Simulation summary

r2SCAN meta-GGA run on IrYO5 in No. 15 finished: elongation of the equilibrium morphology = 1.45, flatness of the equilibrium crystal shape = 1.22, area fraction of the dominant facet family in the Wulff shape = 48 %, area-weighted mean surface energy from the Wulff construction = 0.63 J/m², 5 nm particle formation energy = -1.605 eV/atom, ECS sphericity = 0.83
r2SCAN meta-GGA run on WO3 in P4/nmm finished: elongation of the equilibrium morphology = 1, flatness of the equilibrium crystal shape = 1.96, area fraction of the dominant facet family in the Wulff shape = 80 %, area-weighted mean surface energy from the Wulff construction = 0.48 J/m², 5 nm particle formation energy = -2.243 eV/atom, ECS sphericity = 0.82
r2SCAN meta-GGA run on MnTaSb in No. 139 finished: elongation of the equilibrium morphology = 1, flatness of the equilibrium crystal shape = 2.55, area fraction of the dominant facet family in the Wulff shape = 51 %, area-weighted mean surface energy from the Wulff construction = 0.92 J/m², 5 nm particle formation energy = -0.002 eV/atom, ECS sphericity = 0.80
r2SCAN meta-GGA run on Cu3Mn in No. 221 finished: elongation of the equilibrium morphology = 1, flatness of the equilibrium crystal shape = 1, area-weighted mean surface energy from the Wulff construction = 1.52 J/m², 5 nm particle formation energy = 0.157 eV/atom, ECS sphericity = 0.94
r2SCAN meta-GGA run on rutile tin dioxide finished: elongation of the equilibrium morphology = 1.31, flatness of the equilibrium crystal shape = 1, area fraction of the dominant facet family in the Wulff shape = 34 %, area-weighted mean surface energy from the Wulff construction = 1.54 J/m², 5 nm particle formation energy = -1.715 eV/atom, ECS sphericity = 0.93
r²SCAN+rVV10 run on GaSn2Sb in I-42d finished: elongation of the equilibrium morphology = 1, flatness of the equilibrium crystal shape = 1.02, area-weighted mean surface energy from the Wulff construction = 0.65 J/m², 5 nm particle formation energy = 0.145 eV/atom, ECS sphericity = 0.94, proportion of the equilibrium crystal habit covered by {001} faces = 4 %
r2SCAN meta-GGA run on Y8O10(O2)F2 in P-1 finished: elongation of the equilibrium morphology = 1.07, flatness of the equilibrium crystal shape = 1.04, area fraction of the dominant facet family in the Wulff shape = 28 %, area-weighted mean surface energy from the Wulff construction = 0.92 J/m², 5 nm particle formation energy = -3.612 eV/atom, ECS sphericity = 0.85
r²SCAN+rVV10 run on Bi2HgLa in No. 123 finished: elongation of the equilibrium morphology = 1, flatness of the equilibrium crystal shape = 1, area fraction of the dominant facet family in the Wulff shape = 27 %, area-weighted mean surface energy from the Wulff construction = 0.71 J/m², 5 nm particle formation energy = -0.487 eV/atom, ECS sphericity = 0.97
r²SCAN+rVV10 run on ScBi3S6 in No. 148 finished: elongation of the equilibrium morphology = 1.21, flatness of the equilibrium crystal shape = 1, area fraction of the dominant facet family in the Wulff shape = 50 %, area-weighted mean surface energy from the Wulff construction = 0.45 J/m², 5 nm particle formation energy = -0.739 eV/atom, ECS sphericity = 0.92
r2SCAN meta-GGA run on carbon in No. 227 finished: elongation of the equilibrium morphology = 1, flatness of the equilibrium crystal shape = 1, area-weighted mean surface energy from the Wulff construction = 4.77 J/m², 5 nm particle formation energy = 0.320 eV/atom, ECS sphericity = 0.97; vs experiment: surface energy 5 J/m² (diamond, freshly cleaved, rounded value)
r²SCAN+rVV10 run on Sc4AsSe3 in No. 139 finished: elongation of the equilibrium morphology = 1, flatness of the equilibrium crystal shape = 1.01, area-weighted mean surface energy from the Wulff construction = 0.74 J/m², 5 nm particle formation energy = -1.679 eV/atom, ECS sphericity = 0.81, proportion of the equilibrium crystal habit covered by {001} faces = 33 %
r²SCAN+rVV10 run on PbSnTe2 in P4/mmm finished: elongation of the equilibrium morphology = 1, flatness of the equilibrium crystal shape = 1, area fraction of the dominant facet family in the Wulff shape = 27 %, area-weighted mean surface energy from the Wulff construction = 0.37 J/m², 5 nm particle formation energy = -0.282 eV/atom, ECS sphericity = 0.94
r²SCAN+rVV10 run on SnAl2S4 in No. 70 finished: elongation of the equilibrium morphology = 1.24, flatness of the equilibrium crystal shape = 1.78, area fraction of the dominant facet family in the Wulff shape = 29 %, area-weighted mean surface energy from the Wulff construction = 0.45 J/m², 5 nm particle formation energy = -0.946 eV/atom, ECS sphericity = 0.88
r2SCAN meta-GGA run on Zr3O in No. 167 finished: elongation of the equilibrium morphology = 1.07, flatness of the equilibrium crystal shape = 1, area-weighted mean surface energy from the Wulff construction = 1.88 J/m², 5 nm particle formation energy = -1.257 eV/atom, ECS sphericity = 0.96
r2SCAN meta-GGA run on Ni2La5Si3 in No. 63 finished: elongation of the equilibrium morphology = 1.12, flatness of the equilibrium crystal shape = 1.39, area-weighted mean surface energy from the Wulff construction = 0.81 J/m², 5 nm particle formation energy = -0.448 eV/atom, ECS sphericity = 0.88
r²SCAN+rVV10 run on InHg2AgSe4 in No. 8 finished: elongation of the equilibrium morphology = 1.35, flatness of the equilibrium crystal shape = 1.04, area fraction of the dominant facet family in the Wulff shape = 22 %, area-weighted mean surface energy from the Wulff construction = 0.36 J/m², 5 nm particle formation energy = -0.266 eV/atom, ECS sphericity = 0.94
r2SCAN meta-GGA run on SrGe4O9 in P321 finished: elongation of the equilibrium morphology = 1, flatness of the equilibrium crystal shape = 1.39, area fraction of the dominant facet family in the Wulff shape = 83 %, area-weighted mean surface energy from the Wulff construction = 0.91 J/m², 5 nm particle formation energy = -1.979 eV/atom, ECS sphericity = 0.90
r2SCAN meta-GGA run on KCa6O8 in No. 2 finished: elongation of the equilibrium morphology = 1.01, flatness of the equilibrium crystal shape = 4.14, area fraction of the dominant facet family in the Wulff shape = 67 %, area-weighted mean surface energy from the Wulff construction = 0.31 J/m², 5 nm particle formation energy = -2.670 eV/atom, ECS sphericity = 0.63
r2SCAN meta-GGA run on Ru4Cu3O12 in No. 204 finished: elongation of the equilibrium morphology = 1, flatness of the equilibrium crystal shape = 1, area fraction of the dominant facet family in the Wulff shape = 50 %, area-weighted mean surface energy from the Wulff construction = 1.43 J/m², 5 nm particle formation energy = -0.903 eV/atom, ECS sphericity = 0.96
r2SCAN meta-GGA run on Pt6Si5 in P21/m finished: elongation of the equilibrium morphology = 1.15, flatness of the equilibrium crystal shape = 1.11, area fraction of the dominant facet family in the Wulff shape = 15 %, area-weighted mean surface energy from the Wulff construction = 1.49 J/m², 5 nm particle formation energy = -0.532 eV/atom, ECS sphericity = 0.94
r2SCAN meta-GGA run on La4TlKO4Te3 in No. 12 finished: elongation of the equilibrium morphology = 1.06, flatness of the equilibrium crystal shape = 4.87, area fraction of the dominant facet family in the Wulff shape = 69 %, area-weighted mean surface energy from the Wulff construction = 0.28 J/m², 5 nm particle formation energy = -2.608 eV/atom, ECS sphericity = 0.62
r2SCAN meta-GGA run on Tb2BaO4 in No. 63 finished: elongation of the equilibrium morphology = 1.19, flatness of the equilibrium crystal shape = 1.04, area fraction of the dominant facet family in the Wulff shape = 54 %, area-weighted mean surface energy from the Wulff construction = 0.91 J/m², 5 nm particle formation energy = -3.414 eV/atom, ECS sphericity = 0.88
r2SCAN meta-GGA run on Hf7Ca2O16 in No. 148 finished: elongation of the equilibrium morphology = 1.19, flatness of the equilibrium crystal shape = 1, area fraction of the dominant facet family in the Wulff shape = 80 %, area-weighted mean surface energy from the Wulff construction = 1.13 J/m², 5 nm particle formation energy = -3.618 eV/atom, ECS sphericity = 0.85
r2SCAN meta-GGA run on PbTlTi2Hf4B10 in No. 31 finished: elongation of the equilibrium morphology = 1.04, flatness of the equilibrium crystal shape = 5.12, area fraction of the dominant facet family in the Wulff shape = 72 %, area-weighted mean surface energy from the Wulff construction = 1.06 J/m², 5 nm particle formation energy = -0.727 eV/atom, ECS sphericity = 0.61